Simulation summary

With B2GP-PLYP-D3(BJ)//ωB97X-D3(BJ), we obtain for gas-phase dissociative attachment (e + ZrF₃(OH) → OH + ZrF₃⁻) (remark: not checked against measurements) a thermochemical threshold energy at 0 K of 4.54 eV.
Calculations on Mo(CO)6 adsorbed on a full inhibitor layer of butanoic acid (bound by nPrCOOH + NH2* → C4H7O2* + NH3; 4.3 per nm²), less one molecule per cell, on amorphous Si₃N₄ film surface with NH₂ and NH site densities of 4.3 and 4.3 nm⁻², respectively (1.16 nm² cell) with optB88-vdW//r2SCAN+rVV10 (remark: not checked against measurements; one patch of a glass that a learned potential made; the slab has a lower form) yield a molecular adsorption energy (negative if bound) of -0.82 eV.
Calculations on Sc interstitial in a-Al₂O₃ (Fermi level at mid-gap) with DD-PBE0 on r2SCAN geometries (remark: not checked against measurements; a learned potential made the glass) yield a most stable charge state of 3 e.
Calculations on solid Si3O2Cl8 (SMILES Cl[Si](Cl)(Cl)O[Si](Cl)(Cl)O[Si](Cl)(Cl)Cl) (molecular crystal, space group Pnma, 4 formula units per primitive cell) with r2SCAN+rVV10//rev-vdW-DF2 (remark: the same calculation in rev-vdW-DF2 missed its lab check on differences between like compounds) yield a static sublimation energy (no vibrations) of 92.7 kJ/mol and a sublimation enthalpy at 298 K of 87.8 kJ/mol.
With r2SCAN+rVV10//rev-vdW-DF2, we obtain for the reaction Rh(CH3C(O)CHC(CH2)O)(CO)2* → Rh(CO)2* + CH3C(O)CHC(CH2)O* on Si-terminated MnP-type RhSi(011) (axes b < a < c) (remark: the same calculation in rev-vdW-DF2 missed its lab check; only an estimate, as no saddle converged) an activation barrier from the adsorbed reactant of 0.08 eV.
With r2SCAN with HSE06 band edges, we obtain for interstitial F in HfO2 (space group P42/nmc) (remark: a lower state may be missing; a charge may not be stable; a further charge may be stable) a highest stable charge of 3 e.
With rev-vdW-DF2//r2SCAN+rVV10, we obtain for the reaction HfCp(NMe2)3 → Hf(C5H5)(NMe2)2* + NMe2* (HfCp(NMe2)3 = (cyclopentadienyl)tris(dimethylamido)hafnium) at a full inhibitor layer of CF3COOH (bound by CF3COOH → C2O2F3* + ½ H2; 6.3 per nm²), less one molecule per cell, on clean (0001) facet of Ru (1.57 nm² cell) (remark: not checked against measurements; an unconfirmed saddle; the adsorbed precursor is ionized, so this holds only at about one per cell; the inhibitors move aside, over an unknown barrier) an activation barrier (from the adsorbed state) of 2.15 eV.
With r2SCAN-D4/SMD//B3LYP-D4, we obtain for Si–O scission (cluster: Si(CH₃)₂F-OSiH₃, model for: low-k OSG, etchant: H₃PO₄, solvent: water) (3 further explicit waters, etchant at 1 mol/L, associative path) (remark: this method missed its lab check; in ωB97M-V/SMD it lies below a neighboring minimum, so is no barrier from that side) a Gibbs energy of the first transition state relative to the separated reactants (Si-O forms, 25 °C) of 73.4 kJ/mol.
With rev-vdW-DF2, we obtain for CHCCHCHC adsorbed on the Al-terminated θ-CuAl₂(001) surface (remark: this method missed its lab check) a formation energy (against CH4(g) and H2(g)) of 5.71 eV.
Calculations on TiO₂ in the rutile structure with Sc on 2 of the Ti sites and 1 O site left vacant in 12 formula units (lowest arrangement found, stress-free, space group Pm, the ideal rutile cell's axes a ≤ b) with DFT (PBEsol) (remark: not checked against measurements; the rutile cell can't hold a distortion that may lower it; undoped rutile TiO2 comes out much too soft; includes local shifts around the defects) yield a mean polar displacement of Ti along a of 0.036 Å, a mean polar displacement of Ti along b of 0.036 Å and a mean polar displacement of Ti along c of 0.017 Å.
Calculations on OSiO adsorbed on Al/Sc-terminated Al3Sc(111) with rev-vdW-DF2 (remark: this method missed its lab check) yield a formation energy (against H2O(g), SiH4(g) and H2(g)) of -3.28 eV.
With PBEsol ΔSCF on r2SCAN+rVV10 geometries, we obtain for an N atom (in C2H6N; bonded to 2 C, and to 2 Ir of the surface) of the adsorbed product of the step Hf(NMe2)4 → Hf(NMe2)3* + NMe2* on uncovered (111) face of iridium (coverage 0.98 per nm²) (remark: its lab check passed, but had no case like this; the product may have lower forms) a core-level N 1s binding energy (from the Fermi level, calibrated to one measured line) of 398.92 eV.
Calculations on an O atom (neighbours Zn at 1.94 Å (which has 3 O), Zn at 1.98 Å (4 O), Zn at 2.01 Å (4 O), Zn at 2.04 Å (4 O); 2.43 Å from the defect) at an O vacancy holding two H (charge +1; as two H on metals; the missing O was bonded to 2 Ga and 1 Zn; nearest metals Ga at 1.7 Å, Zn at 1.8 Å, Ga at 2.9 Å, Zn at 3.5 Å and Zn at 3.5 Å) in amorphous oxide of Ga and Zn in the atomic ratio 1:5 with HSE06 on r2SCAN geometries (remark: a learned potential made the glass; this form is never the stable one in HSE06) yield an isotropic ¹⁷O hyperfine coupling of -41.0 MHz, a principal ¹⁷O hyperfine value (smallest in size) of -20.3 MHz, a principal ¹⁷O hyperfine value (middle in size) of -20.4 MHz and a principal ¹⁷O hyperfine value (largest in size) of -82.2 MHz.
With HSE06 on r2SCAN+rVV10 geometries, we obtain for a freestanding (100)-oriented ZrO₂ thin film 5 cation layers thick, cut from the ferroelectric orthorhombic Pca2_1 phase (polar axis c, bare) (remark: not checked against measurements) an energy of the crystal that it was cut from relative to the bulk monoclinic (P21/c) phase of 62.7 meV per cation.
With ωB97M-V//ωB97X-D3(BJ), we obtain for the SnCl(AsH₃) + Cl⁻ channel of DEA to gaseous SnCl₂(AsH₃) (remark: not checked against measurements) a thermochemical threshold energy at 0 K of 0.41 eV.
Calculations on a Zn atom (bonded to 4 O; 3.26 Å from the defect) at an O vacancy holding two H (charge 0; as two H on metals; the missing O was bonded to 2 In and 1 Ga; nearest metals In at 1.8 Å, Ga at 1.8 Å, In at 2.3 Å, Ga at 3.1 Å and Ga at 3.2 Å) in amorphous In-Ga-Zn-O (In:Ga:Zn = 1:3:2) with r2SCAN meta-GGA (remark: not checked against measurements; a learned potential made the glass; with the core hole its sign may differ) yield an initial-state Zn 1s binding-energy shift (relative to its element's mean in the defect-free film) of 0.20 eV and an initial-state Zn 1s binding-energy shift (relative to the same atom without the defect) of 0.05 eV.
With DFT-LDA, we obtain for a bilayer of α-In2Se3-type Ga2Se3 (fourfold side down) on α-In2Se3-type Ga2Se3 (fourfold side up) in AcBbA AcCbA stacking (sites lettered from the bottom, anions in capitals) (remark: not checked against measurements) an energy relative to AcBbA BaAcB stacking of 61.08 meV per unit cell and an interlayer spacing between the facing atomic planes of 3.853 Å.
Calculations on C2H2 adsorbed on bare NiAl(110) (coverage 1.08 per nm², intact) with r2SCAN+rVV10 yield a deformation energy of the surface of 0.48 eV, a deformation energy of the adsorbate of 3.30 eV, an interaction energy of the deformed adsorbate and surface of -6.18 eV, a nonlocal dispersion term of the adsorption energy of -0.22 eV, a zero-point energy change on adsorption of 0.08 eV and a highest harmonic wavenumber of the adsorbate of 3043 cm-1.
Calculations on the reaction MoO2Cl2 → MoO2Cl* + Cl* at a full inhibitor layer of butanal (bound by butanal → C4H7O* + ½ H2; 5.9 per nm²), less one molecule per cell, on clean (110) facet of Mo (1.54 nm² cell, gas at 10 Pa) with transition-state theory on r2SCAN+rVV10 (remark: not checked against measurements; from a constrained structure, not a true saddle; the adsorbed precursor is ionized, so this holds only at about one per cell; the product can fall back, so it assumes a further step that takes 1 s; the top may be a constrained point on the way into the layer; with estimated vibrations) yield a log10 of the net rate per site in s⁻¹, ignoring competing reactions (250 °C) of -3.2, a log10 of the net rate per site in s⁻¹, ignoring competing reactions (400 °C) of -5.7 and a log10 of the net rate per site in s⁻¹, ignoring competing reactions (550 °C) of -7.2.
With r2SCAN with half a core hole, we obtain for an O atom (neighbours Ga at 1.92 Å (which has 4 O), In at 2.12 Å (5 O), In at 2.15 Å (5 O); 2.53 Å from the defect) at an O vacancy (charge 0; the missing O was bonded to 3 Ga; nearest metals Ga at 1.5 Å, Ga at 1.7 Å, Ga at 2.5 Å, In at 3.0 Å and Ga at 3.3 Å) in amorphous oxide of In and Ga in the atomic ratio 1:1 (remark: such values missed their lab check; a learned potential made the glass) a shift of the onset of the O K-edge absorption (relative to the same atom without the defect) of 0.07 eV and a shift of the centroid of the O K-edge absorption (relative to the same atom without the defect) of -0.06 eV.
Calculations on aqueous Si-Ge scission with HF as the etching species (SiH(GeH₃)F-GeH₃ cluster for SiGe) (3 further explicit waters, etchant at 1 mol/L, associative path) with PBE0-D3(BJ)/SMD//B3LYP-D4 (remark: this method missed its lab check; the change with temperature is unreliable; ωB97M-V's barriers for Ge and SiGe are far above those from measured etch rates) yield a log10 of the Eyring rate per bond in s⁻¹ (80 °C, 1 mol/L of etchant) of -1.5.
With rev-vdW-DF2 with HSE06 band edges, we obtain for phosphorus substituting for magnesium in MgO (with the pure elements as reservoirs) (remark: not checked against measurements) a formation energy with Fermi level in mid gap of 5.67 eV and a most stable charge with Fermi level in mid gap of 1 e.
With r2SCAN+rVV10, we obtain for a neutral Ga atom on Si's site in clean Si(001) 2×1 (2.36 nm² cell) (remark: this method missed its lab check; may include the trapping of the dopant's carrier) a segregation energy from the ninth atomic layer to the top atomic layer (negative if favourable) of -1.23 eV, a segregation energy from the ninth atomic layer to the second atomic layer (negative if favourable) of -0.59 eV, a segregation energy from the ninth atomic layer to the third atomic layer (between the dimer rows) (negative if favourable) of -0.43 eV, a segregation energy from the ninth atomic layer to the third atomic layer (under a dimer row) (negative if favourable) of -0.64 eV, a segregation energy from the ninth atomic layer to the fourth atomic layer (between the dimer rows) (negative if favourable) of -0.28 eV and a segregation energy from the ninth atomic layer to the sixth atomic layer (negative if favourable) of -0.09 eV.
Calculations on tetragonal (P42/nmc) ZrO2 with La on 3.12% of the cation sites and F on 1.56% of the anion sites (stress-free, one quasi-random Zr31LaO63F cell) with r2SCAN+rVV10 yield a volume per cation site of 34.01 Å³.